## AlAu<sub>2</sub>(001) surface (Pnma), thickness t = 8.9 Å
r2SCAN+SOC results
calculated energy band gap: 0.00 eV
observed: bulk AlAu2 (phase not stated): band gap = 0 eV (metallic, no gap)

## PdIrNb<sub>2</sub>, (110)-cut slab, ≈8 Å thick, Nb → Ti substitution at the outermost Nb sites
DFT-HSE06 results
density of states N(E) averaged over approximately E<sub>F</sub> ± 0.2 eV: 0.598 states/eV per atom

## CoTiGe, (10-10)-cut slab, thickness ≈ 10 Å, indices referred to the ordered cell
DFT-r2SCAN results
density of states N(E) averaged over approximately E<sub>F</sub> ± 0.2 eV: 1.005 states/eV per atom

## FeCo6Ni2, (001) film, about 10 Å thick (on the ordered crystal's own axes), with Pd for the outermost Co
DFT-PBEsol results
mean nearest-neighbor separation: 2.420 Å
out-of-plane distance between the outermost atoms: 9.195 Å
distance from a substituted site to the nearest host atom in the film: 2.404 Å

## AlW, (001)-cut slab, thickness ≈ 12 Å, indexed as {100} in the underlying cubic cell, Cu substituted for the outermost Al
DFT-HSE06 results
work function: 4.74 eV

## Al<sub>8</sub>Ru, (100)-cut slab, thickness ≈ 13 Å, indexed as {110} in the underlying cubic cell, Co substituted for the outermost Al
HISS results
remark: doubtful
work function: 4.42 eV

## MgLa3Al2 (P4/mmm), (110) surface, 5.3 Å film
r2SCAN+SOC results
work function: 2.57 eV

## Zr<sub>3</sub>Hf<sub>3</sub>C<sub>2</sub>N<sub>4</sub> (P3m1), substitutional oxygen impurity at the carbon site (OC) (next to 6 Zr), substitution level 1/6
optB88-vdW results
remark: doubtful: it includes the strain energy of another functional's geometry
ΔE<sub>sub</sub>: -3.85 eV

## AlCu<sub>4</sub>Zr (F-43m), substitutional cadmium impurity at the aluminum site (CdAl), 25% Cd doping
DFT-r2SCAN results
density of states N(E) averaged over approximately E<sub>F</sub> ± 0.4 eV: 0.443 states/eV per atom

## Rh<sub>2</sub>AsSb (P2<sub>1</sub>/c)
DFT-HSE06 results
density of states N(E) averaged over approximately E<sub>F</sub> ± 0.4 eV: 0.346 states/eV per atom

## Al<sub>5</sub>In<sub>3</sub>N<sub>6</sub>P<sub>2</sub> (P3m1), neutral missing aluminum atom (VAl) (site 1 of 5), 64-atom simulation cell
r2SCAN+D3(BJ) results
density of states N(E) averaged over approximately E<sub>F</sub> ± 0.4 eV: 0.137 states/eV per atom

## CdMgSSe (Cm), neutral cadmium interstitial (Cd<sub>i</sub>), 36-atom simulation cell
DFT-HSE06 results
calculated maximum bandgap in the neighbourhood of the Fermi energy: 1.546 eV
calculated HOMO-LUMO gap: 1.181 eV

## AmP (Fm-3m), (001) surface, 8.4 Å film
PBEsol+SOC results
density of states N(E) averaged over approximately E<sub>F</sub> ± 0.2 eV: 2.073 states/eV per atom
highest spin moment of any atom: 5.758 μ_B
maximum on-site orbital magnetic moment (absolute value): 1.104 μ_B

## Ni<sub>2</sub>P<sub>2</sub>O<sub>7</sub>(110) surface (C2/m), thickness t = 5.0 Å
r2SCAN+rVV10 results
remark: not the ground state
electron affinity: 5.24 eV

## CuAuBa (P-6m2), neutral gold-on-copper antisite defect (AuCu), 24-atom simulation cell
DFT-r2SCAN results
remark: doubtful
density of states N(E) averaged over approximately E<sub>F</sub> ± 0.4 eV: 0.391 states/eV per atom

## PbPdLa(10-10) surface (P-62m), thickness t = 20.1 Å
DFT-r2SCAN results
work function: 2.87 eV

## Al<sub>4</sub>NbZr (F-43m)
DFT-HSE06 results
density of states N(E) averaged over approximately E<sub>F</sub> ± 0.4 eV: 0.334 states/eV per atom

## Al<sub>6</sub>Cu<sub>3</sub>NiCo<sub>2</sub> (Cm), substitutional palladium impurity at the copper site (PdCu) (site 2 of 3), substitution level 1/9
BEEF-vdW results
remark: doubtful: it includes the strain energy of another functional's geometry
ΔE<sub>sub</sub>: -1.05 eV

## L21 InCu<sub>2</sub>Zr(110) surface, thickness t = 6.7 Å
DFT-r2SCAN results
mean nearest-neighbor separation: 2.736 Å
film thickness (nucleus to nucleus): 4.772 Å
separation of the closest pair of atoms: 2.716 Å

## Bi<sub>2</sub>LiK<sub>2</sub>Cs<sub>3</sub> (R-3m)
rev-vdW-DF2 results
Hill shear modulus: 6.18 GPa
Young's modulus (Voigt–Reuss–Hill average): 15.59 GPa
elastic constant C<sub>11</sub>: 23.46 GPa
elastic constant C<sub>12</sub>: 7.29 GPa
elastic constant C<sub>13</sub>: 2.27 GPa
elastic constant C<sub>33</sub>: 27.00 GPa

## V2Mo2Ge3Si5 (Amm2), Zr substituting for V (next to 3 Ge and 7 Si), 1 in 6
MS-B86bl results
remark: doubtful: it includes the strain energy of another functional's geometry
ΔE<sub>sub</sub>: 0.41 eV

## NaH<sub>2</sub>I (P2<sub>1</sub>/m), 2D sheet, 3L
HSE06+D3 results
remark: doubtful: the cell may not be fully relaxed
electron affinity: 1.17 eV

## ScAl3Ir2CoNi (Cm)
DFT-HSE06 results
calculated energy band gap: 0.00 eV

## Li<sub>4</sub>SSe (P4/mmm), neutral missing sulfur atom (VS), supercell size: 48 atoms, reference: pure elements
DFT-HSE06 results
remark: doubtful: it includes the strain energy of another functional's geometry
defect formation enthalpy ΔH<sub>f</sub>: 4.95 eV